Crystal & Symmetry & System & Theory & Calculated VBM–CBM gap [eV] & observed \\
\hline
CuAu-type IrNb & - & -0.8% biaxial strain in the (100) plane & DFT-LDA & 0.0 & unstrained IrNb (phase not stated): band gap = 0 eV (a metal, no gap) \\
InPd7 & I4/mmm & -4.5% uniaxial strain along [001] & GGA-PBEsol & 0.0 & - \\
Mg3PN3 & P6_3/mmc & at 4.5 GPa & r2SCAN meta-GGA & 0.0 & - \\
CoHfGe & Pnma & -2.4% biaxial strain in the (001) plane & GGA-PBEsol & 0.0 & - \\